First-principles data

[PET-OMat-S (machine-learned potential)] FeCo2Pt (space group P4mm), (110) surface, 5.6 Å film: surface energy = 2.29 J/m2
[HSE] Pd3InSn2 (space group Cmcm), (1 1 0) surface, film 12.2 angstroms in thickness (remark: doubtful: it includes the strain energy of another functional's geometry): surface energy = 1.02 J/m2
[GGA-PBEsol] PbFCl-type BaFI, (1 0 0) surface, film 9.2 angstroms in thickness: surface energy = 0.36 J/m2
[r2SCAN+SOC] Au8Ag3Al2 (space group Cmmm), (010) surface, 14.9 Å film (remark: doubtful: it includes the strain energy of another functional's geometry): surface energy = 1.13 J/m2